DFT results

RPBE//rev-vdW-DF2 predicts that the bond scission of adsorbed RuO₂ that gives RuO* and O* on ruthenium (0001) has an activation barrier from the adsorbed reactant of 0.21 eV and an energy of the transition state relative to the gas-phase reactant of -3.33 eV.
r2SCAN+rVV10//rev-vdW-DF2 gives CCHCHC(C)CHC(a) → CCHCHCCHC(a) + C(a) on the rhodium (111) surface (remark: the same calculation in rev-vdW-DF2 missed its lab check; the saddle has no imaginary mode on a rigid slab; the barrier may be too low, as DFT didn't follow the whole path; the slab's lower magnetic state isn't used) an activation barrier from the adsorbed reactant of 1.19 eV.